Computed values

Task: estimate the r²SCAN result for the C_Si–H complex near the interface between SiO<sub>2</sub> and the polar faces of 4H-SiC (interface 1 (SiO<sub>2</sub> on the silicon face, (0001), of 4H-SiC), 5.8 Å into the 4H-SiC) (remark: one site in one model; shallow levels aren't counted; the passivant doesn't stay bonded at the defect).
Answer: lowest-formation-energy charge state with the Fermi level at the valence band edge of 4H-SiC 1 e and most stable charge state when E<sub>F</sub> lies at the CBM of 4H-SiC -1 e

Task: estimate the HSE06 result for an O vacancy close to the interface between Al<sub>2</sub>O<sub>3</sub> and 4H-SiC(0001) (depth 3.1 Å in a-Al<sub>2</sub>O<sub>3</sub> from interface 2 with the C face (000-1) of 4H-SiC, site with 3 Al neighbours) (remark: one site in one model; shallow levels aren't counted; a nearby site is lower; a lower state of another sort isn't counted; a lower structure may be missing).
Answer: lowest-formation-energy charge state with the Fermi level at the valence band edge of 4H-SiC 2 e and most stable charge state when E<sub>F</sub> lies at the CBM of 4H-SiC 0.00 e